{"formula": "Ag3Re5", "sg": "Cmm2, #35", "case": "in the Nb5Ag3 lattice", "xc": "vdW-DF2", "DOS within ~0.2 eV of EF [states/eV per atom]": 1.027}
{"formula": "CoCaS2O8", "sg": "C2/m, #12", "case": "uniaxial [100] strain of -1%", "xc": "BEEF-vdW", "maximum atom-resolved spin moment [μ_B]": 2.663}
{"formula": "Nb2C", "sg": "P-3m1", "experiment": "NbC0.5 (alloy, rhombic): Debye temperature = 662 K (calorimetric)", "xc": "SevenNet-l3i5 (machine-learned potential)", "C44 [GPa]": 57.72, "Hill-averaged Poisson ratio": 0.333, "longitudinal wave velocity of the polycrystalline aggregate [km/s]": 6.338, "aggregate shear-wave velocity VS [km/s]": 3.175, "Debye temperature from elastic wave velocities [K]": 436.7}
{"formula": "CaSr3O12", "sg": "C2, #5", "case": "applied [010]–[001] shear of +5.4%", "xc": "r2SCAN meta-GGA", "directionally averaged hole effective mass (harmonic mean) [m0]": 2.299, "energy relative to the unstrained structure [meV atom⁻¹]": 2.304, "shear component of the stress tensor [GPa]": 0.998}
{"formula": "Pt6CrAs", "sg": "P4/mmm, #123", "xc": "rSCAN", "magnetization M [μB/atom]": 0.51}
{"formula": "TaNb2Co8Al", "sg": "R3m", "case": "no spin", "xc": "WC", "DOS within ~0.4 eV of EF [states/eV per atom]": 1.327, "E − E(FM start) [meV per Co atom]": 0.00}
{"formula": "Be2Ge2PSbAs2", "sg": "P1, #1", "case": "P1 site ordering, fraction of unlike pairs = 67%", "xc": "r2SCAN meta-GGA", "remark": "doubtful: a label or description may not fit the structure that was computed", "energy per atom referenced to the C2 atomic arrangement [meV atom⁻¹]": 0.010}
{"formula": "ScSiO", "sg": "R-3m, #166", "xc": "vdW-DF2", "atomic volume [Å³ per atom]": 15.6}
{"formula": "B3AlSb4", "sg": "Amm2, #38", "xc": "PET-OMat-S (machine-learned potential)", "remark": "without LO-TO splitting", "highest optical phonon frequency at Γ [cm^-1]": 555}
{"formula": "NaLiSc2S4", "sg": "P3m1", "case": "at 16 GPa", "xc": "PET-OMat-S (machine-learned potential)", "atomic volume [Å³ per atom]": 16.0}
{"formula": "Zn3WN4", "sg": "I-42m", "xc": "MACE-MPA-0 (machine-learned potential)", "bulk modulus B0 [GPa]": 136}
{"formula": "PdSrBr6", "sg": "R-3m, #166", "xc": "GLLB-SC", "calculated minimum direct band gap [eV]": 0.968}
{"formula": "Ba2PbSe4", "sg": "I4/mmm", "xc": "MACE-MPA-0 (machine-learned potential)", "max. Γ phonon freq. (computed cell) [cm^-1]": 185.1}
{"formula": "In2PdNi", "sg": "Pmm2, #25", "case": "-0.5% (001) biaxial strain", "xc": "HSE06 hybrid DFT", "DOS within ~0.4 eV of EF [states/eV per atom]": 0.284, "energy relative to the unstrained structure [meV atom⁻¹]": 0.435, "average in-plane stress (tensile positive) [GPa]": -0.952}
{"formula": "Au2SrBa3O", "sg": "C2/m, #12", "case": "uniaxial strain ∥ [010]: +1%, transverse dimensions constant", "xc": "DFT (PBEsol)", "remark": "doubtful: it relaxed to a cell whose proportions differ from the given one's by over 8%", "DOS within ~0.2 eV of EF [states/eV per atom]": 0.744, "energy relative to the unstrained structure [meV atom⁻¹]": 0.279, "uniaxial stress (+ tensile, − compressive) [GPa]": 0.487}
{"formula": "CoFeY2Ge4", "sg": "P1, #1", "xc": "r2SCAN meta-GGA", "atomic volume [Å³ per atom]": 17.6}
{"formula": "InLaRb2Te4", "sg": "P2/m, #10", "xc": "HSE06 hybrid DFT", "calculated Eg [eV]": 0.70}
{"formula": "CuYSe2", "sg": "C2/m, #12", "xc": "r2SCAN meta-GGA", "formation energy [eV/atom]": -1.44}
{"formula": "Al3Rh2", "sg": "P-3m1, #164", "xc": "PET-OMat-S (machine-learned potential)", "polycrystalline shear modulus in the Voigt-Reuss-Hill approximation [GPa]": 51.63, "modulus of elasticity (Hill average) [GPa]": 138.0, "C11 [GPa]": 206.0, "C12 [GPa]": 103.0, "C13 [GPa]": 103.0, "C33 [GPa]": 236.7}
{"formula": "AlGa2P3", "sg": "F222, #22", "xc": "r2SCAN meta-GGA", "remark": "doubtful: it includes the strain energy of another functional's geometry", "formation energy [eV/atom]": 0.03}
{"formula": "NbMoAs3", "sg": "C2/m, #12", "case": "-1.6% (100) biaxial strain", "xc": "r2SCAN meta-GGA", "lattice parameter a [Å]": 13.84, "b-axis length [Å]": 3.250, "lattice parameter c [Å]": 9.887, "ρ [g cm⁻³]": 7.615, "mean nearest-neighbour (NN) spacing [Å]": 2.517, "shortest Mo–X distance (X in the first shell) [Å]": 2.495}
{"formula": "La6SbBi5", "sg": "C2/m, #12", "case": "uniaxial [100] strain of +1.5%", "xc": "MACE-MPA-0 (machine-learned potential)", "atomic volume [Å³ per atom]": 37.1}
{"formula": "Ti2SiCrC4", "sg": "P3m1, #156", "xc": "r2SCAN meta-GGA", "magnetization M [μB/atom]": 0.25}
{"formula": "Al4CuGdGe2", "sg": "R-3m, #166", "xc": "HSE06 hybrid DFT", "DOS within ~0.2 eV of EF [states/eV per atom]": 0.143, "near-EF spin polarization [%]": 6.64, "maximum atom-resolved spin moment [μ_B]": 7.117}
{"formula": "Al4Pt5PdCa2", "sg": "Cmmm, #65", "xc": "r2SCAN-L", "remark": "doubtful", "DOS within ~0.4 eV of EF [states/eV per atom]": 0.271}
{"formula": "CdAgCuSiSe2Te2", "sg": "C2, #5", "xc": "r2SCAN meta-GGA", "remark": "doubtful", "directionally averaged hole effective mass (harmonic mean) [m0]": 0.244}
{"formula": "C2H4N2Te2", "sg": "P2_1/c, #14", "xc": "G0W0+BSE", "binding energy Eb of the lowest-energy direct exciton [eV]": 0.585}
{"formula": "C4H20B4Cl2N2O6", "sg": "P-1", "case": "+1.6% uniaxial strain along [010]", "xc": "r2SCAN+D3(BJ)", "calculated Eg [eV]": 4.32}
{"formula": "C6H6IAs", "sg": "P2_1/m, #11", "xc": "HSE06+D3", "ρ [g cm⁻³]": 2.299, "mean nearest-neighbour (NN) spacing [Å]": 1.255, "lattice parameter a [Å]": 7.394, "b-axis length [Å]": 7.100, "lattice parameter c [Å]": 7.722, "cell angle beta (conventional cell) [°]": 93.90}
{"formula": "Zn5Zr4Hf", "sg": "P4/mmm, #123", "xc": "r2SCAN+SOC", "remark": "doubtful: it includes the strain energy of another functional's geometry", "formation energy [eV/atom]": -0.31}
{"formula": "CuAl2-type iron distannide", "case": "applied [100]–[001] shear of +4.5%", "xc": "PET-OMat-S (machine-learned potential)", "energy relative to the unstrained structure [meV atom⁻¹]": 5.313, "shear component of the stress tensor [GPa]": 1.945}
{"formula": "Mo4TaN4", "sg": "I4/m", "xc": "r2SCAN+SOC", "atomic volume [Å³ per atom]": 10.8}